First-principles data

WV2S2Se4 (#156), spins ferromagnetic / r²SCAN+D3(BJ) / magnetization M 0.22 μB/atom
double perovskite Sr2CoNbO6 (#225) / PET-OMAD-S (machine-learned potential) / longitudinal wave velocity of the polycrystalline aggregate 7.228 km/s / transverse wave speed cT in a polycrystalline solid 4.127 km/s / Debye temperature from elastic constants 605.0 K
Au4AgCuAl2 (#166), +2.25% shear strain between [11-20] and [1-100] / r2SCAN / DOS within ~0.2 eV of EF 0.247 states/eV per atom / E_strain 1.045 meV atom⁻¹ / shear stress 0.953 GPa
Ni2S (Cmcm) / rVV10 / DOS within ~0.2 eV of EF 1.065 states/eV per atom
Ti3Ir2Cu (#164) / MACE-MPA-0 (machine-learned potential) / second-order elastic constant C11 254.0 GPa / second-order elastic constant C12 163.1 GPa / second-order elastic constant C13 131.6 GPa / second-order elastic constant C33 287.6 GPa / second-order elastic constant C44 19.46 GPa
ScAl4N5 (#71) / MACE-MPA-0 (machine-learned potential) / Hill-averaged shear modulus GH 151.1 GPa / Young's modulus (Voigt–Reuss–Hill average) 368.7 GPa / Poisson's ratio from the Hill-averaged bulk and shear moduli 0.220 / longitudinal wave velocity of the polycrystalline aggregate 10.21 km/s / transverse wave speed cT in a polycrystalline solid 6.117 km/s / Debye temperature from elastic constants 962.8 K
AgSn (Cmmm) / MS1 / cell volume per atom 23.3 Å3/atom
FeRh4AuGa2 (#123) / PBEsol+DMFT / largest paramagnetic-state d-shell local moment at long times 2.886 μB / largest instantaneous d-shell magnetic moment 3.045 μB